Calculations on t-phase Hf0.5Zr0.5O2 (P42/nmc) with 12.5% Eu (cation-site basis) and 3.12% compensating O vacancies (O-site basis) (zero stress, one Hf14Zr14Eu4O62 special quasirandom structure (SQS)) with HSE06 hybrid DFT (remark: the same calculation in r2SCAN+rVV10 missed its lab check; the tetragonal cell is distorted, and is tetragonal only on average; nearer to cubic than to tetragonal) yield an average low-frequency dielectric constant at constant strain of 30.2, a lowest principal static dielectric constant at constant strain of 25.6, a median principal value of the static relative permittivity tensor, constant strain of 30.3 and a largest eigenvalue of the static dielectric tensor at fixed strain of 34.6. Calculations on Hf0.5Zr0.5O2:Tb (18.8 cat%) in the monoclinic P21/c phase with compensating V_O on 4.69% of sites (zero stress, one Hf13Zr13Tb6O61 special quasirandom structure (SQS)) with r2SCAN meta-GGA yield an average low-frequency dielectric constant at constant strain of 18.3, a lowest principal static dielectric constant at constant strain of 16.1, a median principal value of the static relative permittivity tensor, constant strain of 18.9 and a largest eigenvalue of the static dielectric tensor at fixed strain of 19.9.